MACE-MPA-0 (machine-learned potential) predicts that the (010) facet of ZnPd4Mn in P21/m (slab thickness = 6.2 Å) (remark: not the ground state) has an E_surf of 1.43 J/m².

HSE06 gives the (11-20) facet of ZnCd2Te3 in P3m1 (slab thickness = 6.7 Å) an ionisation energy of 5.73 eV.

PBEsol gives a thin (110)-oriented layer of InSb (indium(III) antimonide) (around 9 angstroms thick, outermost antimony swapped out for arsenic) an ionisation energy of 4.78 eV.

MACE-MPA-0 (machine-learned potential) gives a neutral W-on-Zr antisite defect in cubic Laves phase W2Zr (W-rich environment, 24 atoms per supercell) a formation energy E_f of 1.38 eV.

PBEsol gives Rb substituting for K in K2ZrO3 in Pnma (1 in 8) a ΔE_sub of 0.10 eV.

MS2 gives the (110) surface of CaCrO4 in I41/amd (10.4 Å film) (remark: doubtful) an ionisation energy of 7.62 eV.

PBEsol predicts that a S dopant on a C site in antiperovskite InLa3C (doped with 25% sulfur) has an a of 5.244 Å, an average distance from the dopant site to its 6 nearest neighbors of 2.777 Å and a lattice volume change on a per-atom basis of 4.651 %.

PBEsol gives CoNi2Al3 in P-3m1 an a of 4.032 Å, a unit-cell edge length c of 4.940 Å, a density of 6.143 g/cc, a nearest-neighbor distance averaged over all atoms of 2.451 Å and a closest atom–atom distance of 2.443 Å.